OFR2 predicts that a neutral Pd_La center (6-fold site) in LaPd4B (P6/mmm) (36-atom supercell) has a mean density of states in a window of roughly ±0.4 eV centred on E_F of 0.381 states/eV per atom.

GGA-PBEsol gives the TiV2Mo (110) surface (F-43m) (slab thickness = 6.5 Å) a work function φ of 4.8 eV.

LDA gives CsRbAu2S4 (P4/m) a Voigt–Reuss–Hill shear modulus of 15.71 GPa, a Young's modulus (Voigt–Reuss–Hill average) of 40.82 GPa, a highest phonon frequency at q = 0 for the cell used in the calculation of 330.2 cm⁻¹, a Hill-averaged Poisson ratio of 0.299, an isotropic aggregate V_P of 3.019 km s⁻¹ and an isotropic aggregate V_S of 1.615 km s⁻¹.

rev-vdW-DF2 gives a Bi_Te center (site 3 of 6) in WMoSeTe3 (Pm) (x_Bi = 8.33%) a mean density of states in a window of roughly ±0.4 eV centred on E_F of 0.401 states/eV per atom.

AM05 predicts that PdAu2Sn3 (R-3c) (remark: doubtful: it includes the strain energy of another functional's geometry) has a formation enthalpy of -0.2 eV atom⁻¹.

HISS predicts that the YRhPdIn (110) surface (F-43m) (slab thickness = 9.4 Å) has a mean density of states in a window of roughly ±0.2 eV centred on E_F of 0.434 states/eV per atom.

WC predicts that MgZnGeO4 (Cm) (remark: doubtful) has a hole effective mass (harmonic mean over directions) of 2.401 m₀.

r²SCAN gives the (100) surface of SrCo2Ga5 (Immm) (4.0 Å film) a mean density of states in a window of roughly ±0.2 eV centred on E_F of 0.491 states/eV per atom.

r²SCAN gives a neutral Al_Rh center in Ca2RhAl3 (P6_3/mmc) (36-atom supercell) a mean outward NN displacement Δr around the defect of 0.103 Å and a maximum atomic displacement in the host lattice of 0.104 Å.

HSE gives the Na4CdAs2 (11-20) surface (R-3m) (slab thickness = 5.1 Å) a computed energy band gap of 1.2 eV.

WC gives LiCu3 (R-3m) a mean density of states in a window of roughly ±0.4 eV centred on E_F of 0.272 states/eV per atom.

vdW-DF predicts that V2MoFe (Pmma) (remark: doubtful) has a mean density of states in a window of roughly ±0.4 eV centred on E_F of 0.899 states/eV per atom, a spin polarization ratio near the Fermi energy of 17.67 % and a highest spin moment of any atom of 1.187 μB.